Calculated properties

Calculations on trigonal titanium carbide in P3m1 with rVV10 yield a density of electronic states g(E) within roughly 0.2 eV on either side of the Fermi level of 0.520 states/eV per atom.
With DFT-LDA, we obtain for γ-TiCu in P4/nmm a density of electronic states g(E) within roughly 0.2 eV on either side of the Fermi level of 0.573 states/eV per atom and a ⟨v_F⟩ of 4.176 10⁵ m/s.
Calculations on Sn3Sb2 in Pn-3m (+1% biaxial strain in the (001) plane) with DFT (PBEsol) (remark: doubtful: the k-mesh, or the interpolation on it, may be too coarse) yield a density of electronic states g(E) within roughly 0.2 eV on either side of the Fermi level of 0.319 states/eV per atom.
With DFT (PBE), we obtain for delta-WN in P-6m2 (+2% biaxial strain in the (0001) plane) (remark: doubtful: the k-mesh, or the interpolation on it, may be too coarse) a density of electronic states g(E) within roughly 0.2 eV on either side of the Fermi level of 0.518 states/eV per atom.
Calculations on hexagonal MoReS2Se2 in P-6m2 with DFT (PBE) yield a density of electronic states g(E) within roughly 0.2 eV on either side of the Fermi level of 0.381 states/eV per atom.
Calculations on ZrCo2 in Fd-3m with PW91 yield a density of electronic states g(E) within roughly 0.2 eV on either side of the Fermi level of 1.229 states/eV per atom.
Calculations on FeNiB2 in P21/m (+1.5% uniaxial strain along [100], other dimensions held) with r2SCAN meta-GGA (remark: doubtful: the average over energy may be far from the value at the Fermi level itself, and can even change the other way) yield a density of electronic states g(E) within roughly 0.2 eV on either side of the Fermi level of 0.332 states/eV per atom.
Calculations on monoclinic Fe-Co-Pd-Ni compound Fe2Co2Pd3Ni in P2/m with DFT (PBE) yield a density of electronic states g(E) within roughly 0.2 eV on either side of the Fermi level of 0.910 states/eV per atom, a spin polarisation near the Fermi level of -69.59 % and a highest spin magnetic moment among all atomic sites of 2.952 μ_B.
Calculations on FeCo2Pd in Pmmm with DFT-LDA yield a density of electronic states g(E) within roughly 0.2 eV on either side of the Fermi level of 1.027 states/eV per atom, a ⟨v_F⟩ of 2.814 10⁵ m/s, a spin polarisation near the Fermi level of -56.93 % and a highest spin magnetic moment among all atomic sites of 2.482 μ_B.
With r2SCAN meta-GGA, we obtain for LuRuB in P-62m a density of electronic states g(E) within roughly 0.2 eV on either side of the Fermi level of 0.728 states/eV per atom.
With PBEsol+D3(BJ), we obtain for orthorhombic In-Ga compound InGa in Aem2 (under uniaxial strain of -1.2% in the [001] direction) a density of electronic states g(E) within roughly 0.2 eV on either side of the Fermi level of 0.239 states/eV per atom.
With DFT (PBE), we obtain for hexagonal VMoN2 (vanadium molybdenum nitride) in P-6m2 (under uniaxial strain of +1.5% in the [11-20] direction, other dimensions fixed) a density of electronic states g(E) within roughly 0.2 eV on either side of the Fermi level of 0.506 states/eV per atom, a ⟨v_F⟩ of 3.975 10⁵ m/s, an E(ε) − E(0) of 3.828 meV per atom and a uniaxial stress (tension positive) of 8.879 GPa.